Q: What does PBEsol ΔSCF on r2SCAN+rVV10 geometries give for a C atom (bonded to H and 2 C) of intact adsorbed hexafluoroacetylacetone (enol) on bare (001) surface of monoclinic HfO<sub>2</sub> (coverage 0.95 per nm²) (remark: its lab check passed, but had no case like this; the surface is metastable, as it has a lower form; at best metastable, as a reacted form is lower; a bond of the surface opens)?
A: The BE(C 1s) relative to E<sub>vac</sub> of the surface prior to adsorption (single-line experimental calibration) is 290.43 eV.